Task: estimate the transition-state theory on optB88-vdW//r2SCAN+rVV10 result for RuO4 adsorbed on a full inhibitor layer of benzotriazole (bound by benzotriazole + NH2* → C6H4N3* + NH3; 3.4 per nm²) on amorphous Si<sub>3</sub>N<sub>4</sub> surface with 4.3 NH<sub>2</sub> nm⁻² and 4.3 NH nm⁻² (1.16 nm² cell, gas at 10 Pa) (remark: not checked against measurements; one patch of a glass that a learned potential made; the slab has a lower form; with estimated vibrations).
Answer: log10 of the equilibrium fractional coverage by the intact molecule, ignoring reactions (250 °C) -4.7

Task: estimate the r2SCAN+rVV10 result for tetraisopropoxohafnium adsorbed on Cu2O(100) with 5.6 bridging OH per nm² (a model of copper's native oxide) (1.43 nm² cell) (remark: not checked against measurements; crowded by its periodic images; includes a rearrangement of the surface).
Answer: molecular adsorption energy (negative if bound) -1.95 eV

Q: What does r²SCAN give for an O vacancy in amorphous In-Ga-Zn oxide (In:Ga:Zn = 2:3:1) (174-atom sample no. 7) (remark: a learned potential made the glass; not checked against measurements)?
A: The mean energy over all O sites, relative to the most stable form found (charge +2, each only locally relaxed) is 1.65 eV and the standard deviation of the energy over all O sites (charge +2, each only locally relaxed) is 0.77 eV.

Q: What does r2SCAN with a full core hole give for an O atom (neighbours Ga at 1.85 Å (which has 5 O), Ga at 1.86 Å (4 O), Zn at 2.11 Å (5 O)) in InGaZnO<sub>4</sub> in the amorphous state (defect-free, quenched sample 3, 1 eV broadening, energy scale calibrated to ZnO's measured peak) (remark: such values missed their lab check; a learned potential made the glass)?
A: The onset of the O K-edge absorption (where the cross-section reaches 0.25 Mb) is 532.23 eV, the centroid of the O K-edge absorption (over 528 to 548 eV) is 538.35 eV, the peak energy of the O K-edge absorption (1st of 2 peaks) is 534.6 eV and the peak energy of the O K-edge absorption (2nd of 2 peaks) is 537.2 eV.

Task: estimate the r2SCAN-D4//ωB97X-D3(BJ) result for the HCS + H channel of gas-phase H<sub>2</sub>CS dissociation (remark: not checked against measurements).
Answer: bond dissociation energy at 0 K 3.73 eV

Q: What does r2SCAN+rVV10 give for MoO2Cl2 adsorbed on a free monolayer of WSe2 (coverage 0.66 per nm², intact)?
A: The net Bader charge on the adsorbate is -0.04 e and the vacuum level shift on adsorption is 0.15 eV.

Task: estimate the r²SCAN result for an O vacancy near the interface of amorphous Al2O3 on amorphous InGa3Zn2O8 (0.8 Å into the amorphous InGa3Zn2O8 from interface 2, total charge 0, reaction: the O vacancy + H2 → 2 H on its cations) (remark: one path at one site in one model; not checked against measurements).
Answer: energy of the transition state relative to the neutral site alone and H2 in the gas 0.85 eV and energy of the final state relative to the neutral site alone and H2 in the gas -0.53 eV

Task: estimate the rev-vdW-DF2 result for the reaction cyclo[CCCHCHCHCH]* + O* → cyclo[CCCCHCHCH]* + OH* on Ir(211) (remark: not checked against measurements).
Answer: reaction energy (each species adsorbed separately) 0.16 eV

Q: What does r²SCAN give for tetragonal tungsten disilicide (WSi<sub>2</sub>) (space group I4/mmm) (C11b structure, in shear on (110) along [1-11], other stresses relaxed)?
A: The strain energy (at 21% shear strain) is 316.7 meV/atom, the strain energy (at 24.5% shear strain) is 404.3 meV/atom and the strain energy (at 28% shear strain) is 491.4 meV/atom.

Q: What does PBE0-D3(BJ) on r2SCAN+rVV10 geometries give for the reaction Si-O + H2O → Si-OH + H-O of one molecule with one Si-O bond in CaMgSi<sub>2</sub>O<sub>6</sub> in the amorphous state (at one 1.91 Å bond picked for a low product, with the attacked Si bonded to 5 O, and the leaving O to 2 Si and 1 Mg at angles of 93° and 138° to the bond) (remark: barely checked against measurements; a learned potential made the glass; other bonds change too; probably about 0.2 eV too low, to judge by coupled cluster on molecules; the search is unsure in glasses with a metal; the highest of 2 saddles; includes the molecule's move from another atom, where it may react more easily)?
A: The activation barrier (from the molecule's lowest state beside the bond) is 1.04 eV.

Task: estimate the r2SCAN+rVV10 result for a 2-atom Rh cluster on bare α-MoO3(010) (lowest form found, unreacted with the surface) (remark: this method missed its lab check).
Answer: binding energy per atom against isolated adatoms (positive if bound) 0.21 eV, energy to detach one atom as an isolated adatom 0.42 eV, energy per atom relative to the bulk metal 2.09 eV and binding energy per atom against free atoms (positive if bound) 3.70 eV

Task: estimate the PBEsol on rescaled r2SCAN geometries result for an unsupported (111) film with a thickness of 0.62 nm, made of cubic nickel disilicide (NiSi<sub>2</sub>) (space group Fm-3m) (6 atomic layers, both faces Si-terminated and cut 0.78 Å above the next Ni layer, 300 K, current along [10-1]) (remark: not checked against measurements; a slightly lower magnetic state may exist).
Answer: ballistic conductance per width 5.33 G₀/nm, ballistic conductance per cross-sectional area 0.664 ×10¹⁵ S/m², ratio to the bulk's ballistic conductance per area 1.14 and ratio to the bulk's conductivity (at the same constant relaxation time) 0.972

Task: estimate the rev-vdW-DF2 on r2SCAN+rVV10 geometries result for a lone Y atom on free-standing graphene with a triangular tetravacancy (central C and its three neighbours missing) singly H-terminated at its 6 rim sites (remark: the same calculation in r2SCAN+rVV10 missed its lab check).
Answer: binding energy (at its deepest site, against the free atom, positive if bound) 3.59 eV, energy relative to the free atom (at the transition state for passing through) -3.12 eV, energy relative to an adatom on the pristine sheet (at its deepest site) -1.89 eV and energy relative to an adatom on the pristine sheet (at the transition state for passing through) -1.43 eV

Task: estimate the r²SCAN result for a Ge-for-As substitution in zinc-blende gallium(III) arsenide (charge -1, atom: Ga with 1 Ge at 2.40 Å and 3 As at 2.47 Å, 2.4 Å from the defect).
Answer: Bader charge of Ga (ground state) 0.55 e and change in the Bader charge of Ga (from the perfect crystal) -0.12 e

Task: estimate the harmonic transition-state theory on RPBE//rev-vdW-DF2 result for N<sub>2</sub>* dissociation to 2 N* on Mo(110).
Answer: log10 of the forward rate constant in s⁻¹ (200 °C) 7.6, log10 of the forward rate constant in s⁻¹ (300 °C) 8.6, log10 of the forward rate constant in s⁻¹ (400 °C) 9.4, log10 of the backward rate constant in s⁻¹ (300 °C, per site at unit coverages) -9.0 and log10 of the reaction probability per collision from the gas (300 °C) -1.1

Q: What does r2SCAN-D4/SMD//B3LYP-D4 give for the aqueous cleavage of the Si-F bond of Si(OSiH3)3-F (a cluster model of fluorinated SiO2) by H3PO4 (3 further explicit waters, etchant at 1 mol/L, associative path) (remark: this method missed its lab check; in ωB97M-V/SMD it lies below a neighboring minimum, so is no barrier from that side)?
A: The Gibbs energy of the first transition state relative to the separated reactants (Si-O forms, 25 °C) is 45.1 kJ/mol.

Task: estimate the LDA result for Pca2₁ ZrO<sub>2</sub> with 12.5% Ga on cation sites, compensated by vacancies on 3.12% of O sites (stress-free, one quasi-random Zr28Ga4O62 cell, uniform polarization reversal with oxygen crossing the cation planes, through Pbcm) (remark: the same calculation in r2SCAN+rVV10 missed its lab check; the polar phase is strongly distorted; includes an atom's hop to another site; real films switch at far lower fields).
Answer: intrinsic coercive field from the path's steepest slope (forward) 15.9 MV/cm and intrinsic coercive field from the path's steepest slope (backward) 13.0 MV/cm

Task: estimate the r2SCAN + a Boltzmann size-effect model result for B19 AuCd (space group Pmma) ((100) top surface, current along [010], single crystal with fully diffuse surfaces) (remark: not checked against measurements; its bulk resistivity comes from a calculation that missed its lab check).
Answer: square-wire resistivity at 295 K (5 nm wide) 26.0 μΩ cm, square-wire resistivity at 295 K (10 nm wide) 17.1 μΩ cm and square-wire resistivity at 295 K (20 nm wide) 12.5 μΩ cm

Task: estimate the transition-state theory on r2SCAN+rVV10 result for the reaction [C4H7O]* + Ru(tmm)(CO)3 → [C4H7O]Ru(tmm)(CO)2* + CO (Ru(tmm)(CO)3 = tricarbonyl(trimethylenemethane)ruthenium) at a full inhibitor layer of butanal (bound by butanal → C4H7O* + ½ H2; 3.8 per nm²), less one molecule per cell, on bare ruthenium(0001) (1.57 nm² cell, gas at 10 Pa) (remark: not checked against measurements; from a constrained structure, not a true saddle; the separated products may be too high; with estimated vibrations).
Answer: log10 of the net rate per site in s⁻¹, ignoring competing reactions (150 °C) 3.9, log10 of the net rate per site in s⁻¹, ignoring competing reactions (250 °C) 3.4 and log10 of the net rate per site in s⁻¹, ignoring competing reactions (350 °C) 3.0

Task: estimate the transition-state theory on HSE06-D3(BJ)//r2SCAN+rVV10 result for the etch step (*Ge)3GeH + HBr(g) → (*Ge)3GeBr + H2(g) (HBr replacing H) on Ge(111), with one H on each top Ge atom (1.25 nm² cell) (remark: r2SCAN+rVV10 missed its lab check on barriers).
Answer: log10 of the rate of crossing the barrier in s⁻¹ (from the gas at 1 Torr, per free site, 25 °C) -11.2, log10 of the rate of crossing the barrier in s⁻¹ (from the gas at 1 Torr, per free site, 250 °C) -4.8, log10 of the rate of crossing the barrier in s⁻¹ (from the gas at 1 Torr, per free site, 600 °C) -1.3, log10 of the rate constant of crossing the barrier in s⁻¹ (from the adsorbed state, 25 °C) -5.0 and log10 of the rate constant of crossing the barrier in s⁻¹ (from the adsorbed state, 250 °C) 2.7

Q: What does r2SCAN+rVV10 give for a Mo atom (in Cl4Mo; bonded to 4 Cl, and to O of the surface) of the adsorbed product of the step O-H* + MoCl5 → O-MoCl4* + HCl on SiO<sub>2</sub>(101) (α-cristobalite, single SiOH: 4.9 nm⁻²) (coverage 0.61 per nm²) (remark: the product may have lower forms)?
A: The shortest bond length Mo-Cl is 2.25 Å, the longest bond length Mo-Cl is 2.39 Å, the bond length Mo-O (to the surface) is 1.79 Å and the height above the adsorbate-free surface's top heavy atom is 1.4 Å.

Task: estimate the r²SCAN result for an Al-for-Si substitution in 4H-silicon carbide (4H polytype, hexagonal (h) Si site, charge -1).
Answer: displacement of Al from the lattice site 0.00 Å

Q: What does r2SCAN+rVV10 give for In-doped wurtzite AlN with In on 8.33% of cation sites, confined to alternate (0001) planes (stress-free, Al44In4N48 cell) (remark: not checked against measurements)?
A: The lattice constant a is 3.138 Å and the lattice constant c is 5.039 Å.

Q: What does r2SCAN+rVV10 give for the reaction Hf(OiPr)4 → C12H27HfO4* + H* (by C-H scission; Hf(OiPr)4 = tetraisopropoxohafnium) at a full inhibitor layer of butanethiol (bound by BuSH → C4H9S* + ½ H2; 6.1 per nm²), less one molecule per cell, on bare copper(111) (1.48 nm² cell) (remark: not checked against measurements; a surface atom is drawn up, over an unknown barrier)?
A: The reaction energy (from the separated reactants to the adsorbed products) is 0.74 eV.

Task: estimate the r²SCAN result for the Σ75 (7-51)[11-2] symmetric tilt grain boundary in fcc Al (remark: not checked against measurements).
Answer: work of separation to the crystal's plain, relaxed faces 1.73 J/m² and work of cleaving the perfect crystal on the boundary's planes 2.29 J/m²

Q: What does PBE0-D3(BJ) give for gaseous Ge(OiPr)2?
A: The dipole moment is 1.49 D, the HOMO energy is -7.36 eV, the computed HOMO-LUMO gap is 5.89 eV, the zero-point energy is 515.2 kJ/mol, the standard entropy at 298 K is 464 J/(mol K) and the harmonic wavenumber of the strongest infrared band is 1002 cm-1.

Task: estimate the CCSD(T)//ωB97X-D3(BJ) result for the gas-phase dissociative ionization e⁻ + EtCOOH → CH3CH2CO2 + H⁺ + 2 e⁻ (parent molecule: propionic acid).
Answer: thermochemical threshold energy at 0 K 18.29 eV

Task: estimate the r2SCAN-D4//ωB97X-D3(BJ) result for the gas-phase dissociation SnH2(NHMe2) → SnH(NHMe2) + H (remark: not checked against measurements).
Answer: bond dissociation energy at 0 K 2.71 eV

Q: What does r²SCAN give for Re on Si's site in zinc-blende GeSi (space group F-43m)?
A: The distance from the Re atom to its nearest neighbour, Ge (charge +1) is 2.46 Å, the displacement of the Re atom from the lattice site (charge +1) is 0.11 Å, the distance from the Re atom to its nearest neighbour, Ge (charge 0) is 2.42 Å and the displacement of the Re atom from the lattice site (charge 0) is 0.09 Å.

Task: estimate the B2GP-PLYP-D3(BJ)//ωB97X-D3(BJ) result for gaseous CuH(hfac) (name: (hexafluoroacetylacetonato)hydridocopper) (remark: not checked against measurements; the double hybrid and the other functionals disagree).
Answer: vertical electron affinity 3.14 eV, adiabatic electron affinity 3.54 eV and anion vertical detachment energy 4.23 eV

Task: estimate the optB88-vdW//rev-vdW-DF2 result for hexagonal niobium triiodide (NbI<sub>3</sub>) (space group P6<sub>3</sub>/mcm) (remark: not checked against measurements; has imaginary modes; open d shells are described poorly without a U).
Answer: harmonic free energy of formation at 200 °C (from solid Nb and I2 gas at 1 bar) -0.512 eV/atom, harmonic free energy of formation at 300 °C (from solid Nb and I2 gas at 1 bar) -0.454 eV/atom and harmonic free energy of formation at 400 °C (from solid Nb and I2 gas at 1 bar) -0.398 eV/atom

Q: What does ωB97M-V//r2SCAN+rVV10 give for ZrCl<sub>4</sub> on the AlN(0001) surface with 3/4 ML NH<sub>2</sub> and 1/4 ML NH<sub>3</sub> on the top Al atoms (coverage 1.00 per nm², intact) (remark: not checked against measurements; the slab has an unscreened polarization field)?
A: The adsorption energy (negative if bound) is -1.93 eV.